Ga4Ag5Sr2 [Fmmm]
functional: r²SCAN
atomic volume: 21.8 Å³ per atom

MgZrBi2 [P4/mmm]
functional: r2SCAN+rVV10
atomic volume: 24.8 Å³ per atom

Sn2Ba5P6 [Pbam]
functional: r2SCAN+rVV10
atomic volume: 30.4 Å³ per atom

Ir4RhCo [Pmmn]
functional: r²SCAN
atomic volume: 13.7 Å³ per atom

SnPt3Ba3 [Cmcm]
functional: r²SCAN
atomic volume: 28.6 Å³ per atom

IrTh2I2 [C2/m]
functional: r2SCAN+rVV10
atomic volume: 33.6 Å³ per atom

Al3Zn3Sc2 [Pm]
functional: r²SCAN
atomic volume: 16.6 Å³ per atom

NiNbHf2 [P4/mmm]
functional: r²SCAN
atomic volume: 17.9 Å³ per atom